Computed values

r2SCAN+rVV10 predicts that the point defect Ag_Pt in Ti2Pt (I4/mmm) (1/9 substitution) has a DOS within ~0.4 eV of EF of 0.637 states/eV per atom. vdW-DF-cx predicts that the neutral point defect V_Cu (site 2 of 2) in Ti2RhPtCu2Al2 (P-4m2) (periodic cell with 32 atoms) has a DOS within ~0.4 eV of EF of 0.609 states/eV per atom. r2SCAN+SOC predicts that the point defect Zr_Hf in HfNi2Si2 (P4/nmm) (1/8 substitution) has a DOS within ~0.4 eV of EF of 0.426 states/eV per atom. r2SCAN+SOC predicts that Mo substituting for Pd in PdSe2 (Pa-3) (1 in 8) has a DOS within ~0.4 eV of EF of 0.566 states/eV per atom. GGA-PBEsol gives the neutral point defect Sn_Au (site 3 of 4) in Au9Ag2Sn (P4/mmm) (periodic cell with 24 atoms) a DOS within ~0.4 eV of EF of 0.302 states/eV per atom. HISS gives the point defect Zn_Pt (site 1 of 5) in Pt7Ag5 (Pmm2) (1/21 substitution) a DOS within ~0.4 eV of EF of 0.400 states/eV per atom. r²SCAN predicts that the point defect Mn_Mg (site 1 of 3) in Ca6Mg5Al (C2/m) (1/10 substitution) has a DOS within ~0.4 eV of EF of 0.684 states/eV per atom, a spin polarization around the Fermi energy of -0.77 %, a total spin magnetic moment of the cell of 4.316 Bohr magnetons and a largest on-site spin moment of 4.353 Bohr magnetons. AM05 gives the neutral point defect O_i in LaCr2Si2C (P4/mmm) (periodic cell with 24 atoms) a DOS within ~0.4 eV of EF of 0.707 states/eV per atom, a spin polarization around the Fermi energy of 7.76 %, a total spin magnetic moment of the cell of 4.361 Bohr magnetons and a largest on-site spin moment of 0.745 Bohr magnetons. r²SCAN gives a neutral As vacancy in Ba5As2 (P-1) (28-atom cell) a DOS within ~0.4 eV of EF of 0.930 states/eV per atom. r2SCAN+rVV10 gives Ca2TaIr4Si3 (P-4m2) a DOS within ~0.4 eV of EF of 0.487 states/eV per atom. LAK gives ordered ZrRhIn0.5Ga0.5 (Amm2) a DOS within ~0.4 eV of EF of 0.635 states/eV per atom. HSE predicts that D019 Ti3In has a DOS within ~0.4 eV of EF of 0.671 states/eV per atom.